According to r²SCAN, Sc4CuGaAl2 (R-3m) has an absorption cross section per unit volume of a small sphere in water from 400 to 700 nm of 15 μm²/μm³ and an absorption cross section per unit volume of a small sphere in water from 700 to 1350 nm of 3.9 μm²/μm³.
At the r2SCAN+rVV10 level, Ba6As2NSe (P2_1/c) shows a barium 5p occupation number per atom of 6.0, a Ba 5p-band center vs. E_F (occupied states) of -14.26 eV, an arsenic 4s occupation number per atom of 1.8, an As 4s-band center vs. E_F (occupied states) of -10.04 eV, an arsenic 4p occupation number per atom of 4.8 and an As 4p-band center vs. E_F (occupied states) of -2.08 eV.
At the r²SCAN level, La2MgZn2 (Cmmm) shows a mean atoms-in-molecules (AIM) basin volume for La of 27.8 Å³, a mean atoms-in-molecules (AIM) basin volume for Mg of 25.2 Å³ and a mean atoms-in-molecules (AIM) basin volume for Zn of 25.9 Å³.
According to r²SCAN, PtRhSbO6 (P-31c) has a Sb–O nearest-neighbor distance of 1.99 Å, a Pt–O nearest-neighbor distance of 2.01 Å and a Rh–O nearest-neighbor distance of 2.07 Å.
At the r²SCAN level, Ba4Al3Si (Pmm2) shows a N_5d(E_F) of Ba in states/(eV·Ba atom) of 0.32, a N_3p(E_F) of Al in states/(eV·Al atom) of 0.32 and a N_3p(E_F) of Si in states/(eV·Si atom) of 0.12.
At the r2SCAN+U level, Sr4NiTaO8 (Cmmm) shows a m_h* (∥ c) of 0.48 mₑ and an effective mass of holes in the a direction of 0.49 mₑ.
According to r2SCAN+rVV10, Re4Xe3O10F14 (P-1) has an average QTAIM charge of Re of 3.22 e, an average QTAIM charge of Xe of 1.09 e, an average QTAIM charge of O of -0.73 e and an average QTAIM charge of F of -0.63 e.
According to HSE06, Rb4K3F8 (C2/m) has a size of the largest magnetic moment inside any fluorine atomic sphere of 0.19 Bohr magnetons.
According to r2SCAN+rVV10, BaYbAsBr (R3m) has an average QTAIM charge of Ba of 1.30 e, an average QTAIM charge of Yb of 1.47 e, an average QTAIM charge of As of -1.88 e and an average QTAIM charge of Br of -0.88 e.
According to r2SCAN+rVV10, ordered Mg0.5Cd0.5Se0.5S0.5 (P3m1) has an effective mass of holes in the a–b plane of 1.5 mₑ and a m_h* (∥ c) of 2.1 mₑ.
At the r2SCAN + spin-orbit coupling level, C30H36N2O2 (P-1) shows a valence-band spin splitting Δ_v of 0.00 meV, a spin-splitting parameter α of the valence band of 0.00 eV Å, an energy separation of the spin-split conduction bands of 0.00 meV and a CB spin-splitting coefficient α of 0.00 eV Å.
According to r²SCAN, NiPdB (Fdd2) (remark: metallic, and in good metals electrons carry most of the heat) has a bulk/shear modulus ratio of 3.43, a longitudinal wave velocity of 5.73 km s⁻¹, a transverse sound velocity of 2.63 km s⁻¹, an average elastic wave velocity v_m of 2.96 km s⁻¹, a T_Debye of 399 K and a glass limit of κ_lat of 1.3 W/m-K.
At the r2SCAN+U level, Li2PbVCl6 (R3) shows a Li–Cl nearest-neighbor distance of 2.46 Å, a V–Cl nearest-neighbor distance of 2.50 Å and a Pb–Cl nearest-neighbor distance of 2.84 Å.
At the r2SCAN shifted to the HSE06 gap level, Y2Ag5F12 (C2/m) shows a calculated optical absorption onset relative to E_g of 0.01 eV, a direct-transition absorption onset at α = 10 × 10⁴ cm⁻¹ of 1.97 eV, a direct absorption coefficient at 589 nm of 6.9 per μm and a photovoltaic efficiency limit of a 0.5 μm film from direct optical transitions of 21.1 %.
At the r²SCAN level, CaCo2AsN (Cmcm) (remark: metallic, and in good metals electrons carry most of the heat) shows a bulk/shear modulus ratio of 1.68, a longitudinal wave velocity of 5.78 km s⁻¹, a transverse sound velocity of 3.33 km s⁻¹, an average elastic wave velocity v_m of 3.70 km s⁻¹, a T_Debye of 461 K and a glass limit of κ_lat of 1.2 W/m-K.
At the r2SCAN+rVV10 shifted to the HSE06 gap level, C22H16O2 (Pc) shows a RI at 589 nm (close to the ab-plane normal) of 1.72, an index of refraction along b at a wavelength of 589 nm of 1.96 and a real part of the refractive index at 589 nm with the electric field 6° off the a axis of 2.26.